{"compound": "copper gallium oxide (CuGaO2)", "space_group": "R3m", "system": "ε_biax = +1.5% in the (0001) plane", "method": "MACE-MPA-0 (machine-learned potential)", "strain energy Es [meV atom⁻¹]": 4.342, "average in-plane normal stress (+ tensile, − compressive) [GPa]": 3.733}